HfWN2 (space group P-6m2) / PET-MAD-S 1.6 (machine-learned potential) / shear modulus (Hill average) 171.5 GPa / Young's modulus (Hill average) 428.6 GPa / elastic constant C11 520.2 GPa / elastic constant C12 226.2 GPa / elastic constant C13 131.6 GPa / elastic constant C33 551.9 GPa
InBAl2Sb2AsP (space group Pm), superlattice with a 2 + 2 repeat / MACE-MPA-0 (machine-learned potential) / shear modulus (Hill average) 24.13 GPa / Young's modulus (Hill average) 64.36 GPa
Al2AsP (space group Pmmm), superlattice with a 3 + 3 repeat / PET-OMAD-S (machine-learned potential) / shear modulus (Hill average) 42.35 GPa / Young's modulus (Hill average) 110.4 GPa / Poisson's ratio (Hill average) 0.303 / longitudinal speed of sound in a polycrystal 6.196 km/s / transverse speed of sound in a polycrystal 3.291 km/s / elastic Debye temperature 426.0 K
wurtzite AlAs (space group P63mc) / GFN1-xTB (tight binding) / shear modulus (Hill average) 27.43 GPa / Young's modulus (Hill average) 72.43 GPa / elastic constant C11 106.2 GPa / elastic constant C12 54.30 GPa / elastic constant C13 37.62 GPa / elastic constant C33 134.2 GPa; vs lab value: AlAs (F-43m): shear modulus 44 GPa, Young's modulus 116 GPa
scandium aluminate (space group Pm-3m) / SevenNet-l3i5 (machine-learned potential) / shear modulus (Hill average) 111.6 GPa / Young's modulus (Hill average) 286.1 GPa / elastic constant C11 353.2 GPa / elastic constant C12 151.3 GPa / elastic constant C44 119.4 GPa / highest zone-centre vibration of the computed cell 816.2 cm⁻¹; vs lab value: ScAlO3 (perovskite, Pnma): shear modulus 140 GPa (isotropic aggregate)
SnGe3Se2S2 (space group Pm), 1 + 1 superlattice / PET-OMat-S (machine-learned potential) / shear modulus (Hill average) 19.64 GPa / Young's modulus (Hill average) 49.40 GPa / highest zone-centre vibration of the computed cell 222.0 cm⁻¹ / Poisson's ratio (Hill average) 0.258 / longitudinal speed of sound in a polycrystal 3.534 km/s / transverse speed of sound in a polycrystal 2.019 km/s
Bi2ScAlO6 (space group R3), superlattice with a 1 + 1 repeat / SevenNet-0 (machine-learned potential) / shear modulus (Hill average) 50.49 GPa / Young's modulus (Hill average) 130.1 GPa / highest zone-centre vibration of the computed cell 670.2 cm⁻¹ / Poisson's ratio (Hill average) 0.288 / longitudinal speed of sound in a polycrystal 4.699 km/s / transverse speed of sound in a polycrystal 2.563 km/s
NbSbTe8 (space group P422), superlattice with a 1 + 1 repeat / PET-OMat-S (machine-learned potential) / shear modulus (Hill average) 9.43 GPa / Young's modulus (Hill average) 24.15 GPa / highest zone-centre vibration of the computed cell 188.6 cm⁻¹
Fe2CoAu (space group Pmmm) / EAM (force field) (remark: doubtful: it relaxed to a cell whose proportions differ from the given one's by over 8%) / shear modulus (Hill average) 41.19 GPa / Young's modulus (Hill average) 113.0 GPa / highest zone-centre vibration of the computed cell 244.4 cm⁻¹
Pb3CdS4 (space group R-3m) / PET-OMat-S (machine-learned potential) / shear modulus (Hill average) 19.84 GPa / Young's modulus (Hill average) 53.18 GPa / elastic constant C11 76.46 GPa / elastic constant C12 45.53 GPa / elastic constant C13 43.41 GPa / elastic constant C33 82.89 GPa
CdHgZn2Se2Te2 (space group Pmm2), superlattice with a 1 + 1 repeat / PET-OMat-S+D3(BJ) (machine-learned potential) / shear modulus (Hill average) 17.17 GPa / Young's modulus (Hill average) 46.06 GPa
Co3Ni (space group Imm2) / EAM (force field) / shear modulus (Hill average) 68.84 GPa / Young's modulus (Hill average) 183.4 GPa / highest zone-centre vibration of the computed cell 319.8 cm⁻¹ / Poisson's ratio (Hill average) 0.332 / longitudinal speed of sound in a polycrystal 5.575 km/s / transverse speed of sound in a polycrystal 2.794 km/s